Sc6SnGeTe4 (C2/m, No. 12) / PBEsol / DOS within ~0.4 eV of EF 0.471 states/eV per atom
SnAl2GeP4 (Amm2, No. 38), Amm2-ordered, unlike-pair fraction 0% / r2SCAN / DOS within ~0.4 eV of EF 0.146 states/eV per atom / configurational energy (Fmm2 ordering taken as zero) 4.591 meV/atom
Mn3Fe6Ni4Pt2 (P-1) / r2SCAN / DOS within ~0.4 eV of EF 0.675 states/eV per atom / spin polarisation of the electronic states near the Fermi level -50.24 % / largest single-site spin moment (m_max) 3.473 μB
Hf2Sn3Te10 (P-3m1, No. 164), -1% equibiaxial strain in (0001) / HSE06+D3(BJ) / DOS within ~0.4 eV of EF 0.191 states/eV per atom
Ti5Co6Cu (Immm, No. 71) / rMS-RPBEl / DOS within ~0.4 eV of EF 0.861 states/eV per atom
Mn4FeRu3Ni4Ga4 (P-43m, No. 215), -0.75% [111] uniaxial strain / HSE06 / DOS within ~0.4 eV of EF 0.240 states/eV per atom / spin polarisation of the electronic states near the Fermi level 33.84 % / largest single-site spin moment (m_max) 3.939 μB
ScTi5N6 (C2/m, No. 12), under an applied pressure of 4 GPa / HSE06 / DOS within ~0.4 eV of EF 0.282 states/eV per atom
Mg8Ag6AlGa (I4/mmm, No. 139) / r²SCAN+SOC / DOS within ~0.4 eV of EF 0.282 states/eV per atom